{"compound": "α-Ge", "system": "N_{Ge} center, expt. lattice, Q = -1", "method": "r2SCAN meta-GGA", "mean Bader charge on 3 Ge atoms at 4.7 Å from the defect centre [e]": -0.02}